formula & space group & system & method & result \\
\hline
TaW₃ & Immm & (010) face, 9.0 Å film & r2SCAN & density of states within about 0.2 eV of the Fermi level 0.644 states/eV per atom \\
molybdenum diphosphide & Cmc2₁ & - & WC & density of states within about 0.4 eV of the Fermi level 0.184 states/eV per atom \\
LaAu₂GaSi & P4/nmm & (100) face, 8.7 Å film & r²SCAN+D3(BJ) & surface energy 1.47 J/m² \\
Hf₂NbTe₆ & - & neutral V_Te center (next to 3 Hf) in a sheet, 27-atom cell & r²SCAN+D3(BJ)-ATM & density of states within about 0.4 eV of the Fermi level 0.361 states/eV per atom \\
Y₂Pt₃AuGa₄ & P-4m2 & neutral V_Pt center (4-fold site), 30-atom cell, from the pure elements & r2SCAN & defect formation energy 1.71 eV \\
Sc₅GeTe₅ & P-1 & Se_Te center (site 3 of 3), 1 in 15 & HSE06 & substitution energy -0.71 eV \\
AsP & P21/m & sheet, 3 layers & HSE06+D3(BJ) & ionization potential 5.41 eV \\
Ca₂Pt₄SnSi₃ & P-4m2 & - & BLYP & density of states within about 0.4 eV of the Fermi level 0.429 states/eV per atom \\